With r2SCAN, we obtain for CrPd9Au2 [P4/mmm] a K_0 of 174 GPa.
With r2SCAN, we obtain for triclinic Gd2CuS2O14Te2 [#2] a K_0 of 56 GPa.